Simulation summary

GaO + F channel of gas-phase GaOF dissociation; PBE0-D3(BJ)//ωB97X-D3(BJ) (remark: not checked against measurements); bond dissociation energy at 0 K 4.49 eV
gas-phase dissociation tBuCOOH → (CH3)3CCO2 + H, parent molecule: pivalic acid; ωB97M-V//ωB97X-D3(BJ) (remark: not checked against measurements); bond dissociation energy at 0 K 4.65 eV
gas-phase dissociation Hf(vinyl)4 → Hf(vinyl)3 + C2H3; B2GP-PLYP-D3(BJ)//ωB97X-D3(BJ) (remark: not checked against measurements); bond dissociation energy at 0 K 3.80 eV
gas-phase dissociation SiH2(NsBu2) → SiH(NsBu2) + H; ωB97M-V//ωB97X-D3(BJ) (remark: not checked against measurements); bond dissociation energy at 0 K 2.04 eV
SbF2 + O channel of gas-phase SbOF2 dissociation; CCSD(T)//ωB97X-D3(BJ) (remark: not checked against measurements); bond dissociation energy at 0 K 3.18 eV
the gas-phase dissociation SnMe3(dmp) → SnMe3 + dmp, dmp: 3-dimethylaminopropyl; ωB97M-V//ωB97X-D3(BJ) (remark: not checked against measurements); bond dissociation energy at 0 K 2.95 eV
dissociation of gaseous HfS into Hf and S atoms; PBE0-D3(BJ)//ωB97X-D3(BJ) (remark: not checked against measurements; includes a large, rough spin-orbit shift; an atom's spin-orbit lowering may be too small); bond dissociation energy at 0 K 5.94 eV
the gas-phase dissociation TiCpF2 → TiF2 + Cp; ωB97M-V//ωB97X-D3(BJ) (remark: not checked against measurements); bond dissociation energy at 0 K 4.11 eV
the gas-phase dissociation CHF2CF2 → CHF2 + CF2, parent molecule: 1,1,2,2-tetrafluoroethyl radical; B2GP-PLYP-D3(BJ)//ωB97X-D3(BJ) (remark: not checked against measurements); bond dissociation energy at 0 K 2.34 eV
gas-phase dissociation SbMe2(SMe) → SbMe(SMe) + CH3; B2GP-PLYP-D3(BJ)//ωB97X-D3(BJ) (remark: not checked against measurements); bond dissociation energy at 0 K 2.34 eV
gas-phase dissociation Ni(dmap)2 → Ni(dmap) + dmap, dmap: 1-dimethylamino-2-propoxo; PBE0-D3(BJ)//ωB97X-D3(BJ) (remark: not checked against measurements; the double hybrid and the other functionals disagree); bond dissociation energy at 0 K 4.25 eV
gas-phase dissociation MoO2(Me-amd) → MoO2 + Me-amd, Me-amd: N,N'-dimethylacetamidinato; ωB97M-V//ωB97X-D3(BJ) (remark: not checked against measurements); bond dissociation energy at 0 K 5.08 eV